Computed values

At the MACE-MPA-0 (machine-learned potential) level, P substituting for Se (next to 3 Mo) in TaMoS2Se2 in P3m1 (1 in 8) (remark: doubtful: it includes the strain energy of another functional's geometry) shows an energy of substitution of 1.26 eV.
According to r2SCAN, In$_{4}$AlP$_{3}$Sb$_{2}$(11$\bar{2}$0) surface in R3m (6.4 Å thick layer) has a conduction band minimum below the vacuum level of 4.59 eV.
At the Stillinger-Weber (force field) level, CdHg$_{5}$S$_{6}$ in P31m shows a cell volume per atom of 25.1 Å3/atom.
According to SevenNet-0 (machine-learned potential), a neutral missing sulfur atom (site 1 of 3) in a sheet of Bi$_{2}$Sb$_{2}$SeS$_{3}$Te$_{2}$ (20-atom cell, chemical potentials of the pure elements) has a formation energy of 0.98 eV.
According to PBEsol, Ga$_{3}$PAs$_{2}$(010) surface in Imm2 (17.8 Å thick layer) has a valence band maximum below the vacuum level of 4.98 eV.
At the PET-OMat-S (machine-learned potential) level, P substituting for S (next to 2 Pt and 1 Ta) in TaPt3S2Se6 in Pm (1 in 6) (remark: doubtful: it includes the strain energy of another functional's geometry) shows an energy of substitution of 0.84 eV.
At the PBE level, the (010) surface of HfTiSi2 in Pmc21 (10.3 Å film) shows a work function φ of 3.93 eV.
According to LDA, B1 hafnium mononitride(001) surface (9.0 Å thick layer) has a density of states within about 0.2 eV of the Fermi energy of 0.454 states/eV per atom.
At the PET-MAD-S 1.6 (machine-learned potential) level, a neutral K-on-In antisite in KIn2Ga2 in I4/mmm (25-atom cell, from the pure elements) shows a formation energy of 1.15 eV.
According to HSE06@PBE, a sheet of CdI2-type GeI2 in P-3m1 (2 layers) has a valence band maximum below the vacuum level of 6.17 eV.
According to PBEsol, α-hafnium(10$\bar{1}$0) surface (8.2 Å thick layer) has a surface energy σ of 2.03 J m-2.
At the PBEsol level, SrCa$_{3}$O$_{4}$ in C2/m shows an orientationally averaged effective hole mass (harmonic average) of 0.826 m_e, a G$_{VRH}$ of 72.27 GPa and a Young's modulus E in the Hill approximation of 177.3 GPa.
According to PBEsol, RuNiSi$_{2}$(001) surface in P2$_{1}$ (13.7 Å thick layer) has a mean nearest-neighbor separation of 2.362 Å, a separation of the film's two opposite outermost atomic planes of 12.12 Å and a separation of the closest pair of atoms of 2.333 Å.
According to PBEsol, a nanosheet of TiGaCl$_{6}$ in R3 (1-layer slab) has a conduction band minimum below the vacuum level of 5.22 eV.
According to RPBE, O substituting for H in epsilon-TiH2 in I4/mmm (12.5% O) has a density of states within about 0.4 eV of the Fermi energy of 0.375 states/eV per atom.
At the PBE level, Pd$_{2}$GeSi in Pmn2$_{1}$ shows a density of states within about 0.2 eV of the Fermi energy of 0.306 states/eV per atom.